At the r2SCAN+rVV10 shifted to the HSE06 gap level, Rb2PdBr3Cl (space group Amm2) shows a long-wavelength refractive index of 1.78, an optical permittivity ε_opt of 3.16, a real refractive index (589 nm) of 1.83, a long-wavelength birefringence of 0.247, a birefringence Δn at 589 nm of 0.305 and a photon energy hν at the 1 per micron onset of direct absorption of 3.60 eV.

Measurements on K2Si2O5 (amorphous) find a refractive index of 1.513 (at 589 nm). At the r2SCAN shifted to the HSE06 gap level, K2Si2O5 (space group Cc) shows a long-wavelength refractive index of 1.53, an optical permittivity ε_opt of 2.34, a real refractive index (589 nm) of 1.54, a long-wavelength birefringence of 0.010, a birefringence Δn at 589 nm of 0.010 and a Vd of 74.

According to r2SCAN+U shifted to the HSE06 gap, Ti2SnTaO8 (space group Cmmm) has a long-wavelength refractive index of 2.64, an optical permittivity ε_opt of 6.99, a real refractive index (589 nm) of 1.86, a long-wavelength birefringence of 0.997, a birefringence Δn at 589 nm of 0.770 and a photon energy hν at the 1 per micron onset of direct absorption of 1.18 eV.

At the r2SCAN shifted to the HSE06 gap level, NaLiPu2S4 (space group Cmcm) shows a long-wavelength refractive index of 2.36, an optical permittivity ε_opt of 5.55, a real refractive index (589 nm) of 2.80, a long-wavelength birefringence of 0.202, a birefringence Δn at 589 nm of 0.762 and a photon energy hν at the 1 per micron onset of direct absorption of 2.16 eV.

In experiments on SbF3 (Ama2), the refractive index is 1.62 (at 589 nm, middle principal value). According to r2SCAN+rVV10 shifted to the HSE06 gap, SbF3 (space group C2/m) has a long-wavelength refractive index of 1.68, an optical permittivity ε_opt of 2.84, a real refractive index (589 nm) of 1.71, a long-wavelength birefringence of 0.107, a birefringence Δn at 589 nm of 0.117 and a Vd of 39.

According to r2SCAN shifted to the HSE06 gap, YBiO4 (space group C2/c) has a long-wavelength refractive index of 2.22, an optical permittivity ε_opt of 4.94, a real refractive index (589 nm) of 2.38, a long-wavelength birefringence of 0.111, a birefringence Δn at 589 nm of 0.118 and a photon energy hν at the 1 per micron onset of direct absorption of 2.40 eV.

At the r2SCAN+rVV10 shifted to the HSE06 gap level, Cd3Te2S (space group P3m1) shows a long-wavelength refractive index of 2.61, an optical permittivity ε_opt of 6.79, a real refractive index (589 nm) of 2.76, a long-wavelength birefringence of 0.023, a birefringence Δn at 589 nm of 0.105 and a photon energy hν at the 1 per micron onset of direct absorption of 1.06 eV.

According to r2SCAN+rVV10 shifted to the HSE06 gap, Rb6O(AsO4)Cl (space group F-43m) has a long-wavelength refractive index of 1.61, an optical permittivity ε_opt of 2.59, a real refractive index (589 nm) of 1.65, a Vd of 17, a photon energy hν at the 1 per micron onset of direct absorption of 2.97 eV and a calculated absorption onset energy minus bandgap of 0.10 eV.

At the r2SCAN+U shifted to the HSE06 gap level, perovskite TlNiO3 shows a long-wavelength refractive index of 3.27, an optical permittivity ε_opt of 10.7, a real refractive index (589 nm) of 3.33, a long-wavelength birefringence of 0.114, a birefringence Δn at 589 nm of 0.686 and a photon energy hν at the 1 per micron onset of direct absorption of 1.56 eV.

According to r2SCAN shifted to the HSE06 gap, Fr2KZrOF5 (space group I4mm) has a long-wavelength refractive index of 1.60, an optical permittivity ε_opt of 2.55, a real refractive index (589 nm) of 1.61, a long-wavelength birefringence of 0.072, a birefringence Δn at 589 nm of 0.078 and a Vd of 63.

At the r2SCAN+rVV10 shifted to the HSE06 gap level, Ba4SeCl6 (space group Imm2) shows a long-wavelength refractive index of 1.87, an optical permittivity ε_opt of 3.51, a real refractive index (589 nm) of 1.92, a long-wavelength birefringence of 0.030, a birefringence Δn at 589 nm of 0.034 and a Vd of 28.

At the r2SCAN+rVV10 shifted to the HSE06 gap level, GaAlS3 (space group P21/m) shows a long-wavelength refractive index of 2.34, an optical permittivity ε_opt of 5.46, a real refractive index (589 nm) of 2.44, a long-wavelength birefringence of 0.083, a birefringence Δn at 589 nm of 0.094 and a Vd of 18.